Calculated properties

V2O5 (space group Pmmn), (010) surface plane, 17.4 Å film by DFT-LDA => conduction band minimum below the vacuum level 6.03 eV; vs lab value: V2O5 (Pmmn): electron affinity = 6.46 eV
Y2O3 (space group P-421c), (001) surface plane, 5.9 Å film by optB88-vdW => conduction band minimum below the vacuum level 1.39 eV; vs lab value: Y2O3 (Ia-3): electron affinity = 1.84 eV
Bi3SbTe6, 2D sheet by HSE06 hybrid DFT => conduction band minimum below the vacuum level 4.29 eV
wurtzite CdSe (space group P63mc), (10-10) surface plane, 7.4 Å film by rVV10 => conduction band minimum below the vacuum level 4.43 eV; vs lab value: CdSe (wurtzite, P63mc): electron affinity = 4.95 eV (300 K)
Pb3S2Se (space group P-3m1), (11-20) surface, 4.2 Å film by BLYP => conduction band minimum below the vacuum level 2.89 eV
Bi2Sb2SeTe5 (space group C2/m), 2D sheet, 3 layers by rev-vdW-DF2 => conduction band minimum below the vacuum level 4.85 eV
scheelite-type BaWO4 (space group I41/a), (001) surface plane, 6.5 Å film by optB88-vdW => conduction band minimum below the vacuum level 2.17 eV
HfZrS4 (space group C2/m), 2D sheet, 2 layers by PBE+D3(BJ) => conduction band minimum below the vacuum level 5.31 eV
InAlN2 (space group P3m1), (11-20) surface plane, 10.0 Å film by HSE06@PBE => conduction band minimum below the vacuum level 4.08 eV
BiSbSeTe2 (space group P2/m), 2D sheet, 2 layers by PBE+D3(BJ) => conduction band minimum below the vacuum level 4.46 eV
vacancy-ordered double perovskite Cs2SnI6, (111) surface plane, 20.9 Å film by GGA-PBEsol => conduction band minimum below the vacuum level 5.37 eV
InGaS2, 2D sheet by GGA-PBEsol => conduction band minimum below the vacuum level 4.30 eV
CdHgSTe (space group P3m1), (11-20) surface plane, 8.7 Å film by r2SCAN meta-GGA => conduction band minimum below the vacuum level 3.97 eV
MgZnO2 (space group P3m1), (11-20) surface plane, 9.8 Å film by GGA-PBEsol => conduction band minimum below the vacuum level 3.71 eV
Mg4S2SeTe (space group P3m1), (11-20) surface plane, 8.4 Å film by GGA-PBE => conduction band minimum below the vacuum level 3.38 eV
NaCl-type CsBr, (001) surface plane, 14.4 Å film by HSE06 hybrid DFT => conduction band minimum below the vacuum level 1.08 eV
GeSi3 (space group R3m), (11-20) surface plane, 3.9 Å film, hydrogen-capped by r²SCAN+rVV10 => conduction band minimum below the vacuum level 2.80 eV
LuF3 (space group P-3m1), (11-20) surface plane, 7.7 Å film by HSE06 hybrid DFT => conduction band minimum below the vacuum level 1.64 eV
alpha-cristobalite GeO2 (space group P41212), (100) surface plane, 9.9 Å film by HSE06 hybrid DFT => conduction band minimum below the vacuum level 4.70 eV
orthorhombic CaCl2 (space group Pnnm), (010) surface plane, 13.0 Å film by GGA-PBE => conduction band minimum below the vacuum level 2.56 eV
Sn2S3Se (space group Cm), 2D sheet, 4 layers by r²SCAN+D3(BJ) (remark: doubtful) => conduction band minimum below the vacuum level 5.10 eV
CdTe, (110) surface plane, 11.5 Å film by PBE0@PBE => conduction band minimum below the vacuum level 3.32 eV; vs lab value: CdTe (zinc blende, F-43m): electron affinity = 4.28 eV (300 K)
PtS2, sheet by HSE06 hybrid DFT => conduction band minimum below the vacuum level 4.34 eV
Hg3ZnSe2Te2 (space group Cm), (010) surface plane, 4.4 Å film by r²SCAN+rVV10 => conduction band minimum below the vacuum level 3.74 eV
MoSSe (space group P-3m1), sheet, 2 layers by GGA-PBEsol => conduction band minimum below the vacuum level 4.56 eV
Ga3PAsSb (space group P3m1), (11-20) surface plane, 6.1 Å film by GGA-PBEsol => conduction band minimum below the vacuum level 4.85 eV
Ta2O5 (space group Cmmm), (010) surface plane, 13.0 Å film by GGA-PBEsol => conduction band minimum below the vacuum level 4.72 eV; vs lab value: Ta2O5 (phase not stated): electron affinity = 3.3 eV
fergusonite LaNbO4 (space group C2/c), (010) surface plane, 17.1 Å film by HSE06@PBE => conduction band minimum below the vacuum level 2.52 eV
PbSnO2 (space group P4mm), 2D sheet, 1 layer by rev-vdW-DF2 (remark: doubtful) => conduction band minimum below the vacuum level 3.40 eV
SrCl2, (010) film, about 13 Å thick, with I for the outermost Cl by GGA-PBEsol => conduction band minimum below the vacuum level 2.85 eV
Si3As3N (space group P63/m), (0001) surface plane, 7.7 Å film by HSE06@PBE => conduction band minimum below the vacuum level 3.96 eV
rock-salt PbSe (space group Fm-3m), (110) surface, 8.6 Å film by HSE06@PBE => conduction band minimum below the vacuum level 3.38 eV; vs lab value: PbSe (Fm-3m): electron affinity = 4.2 eV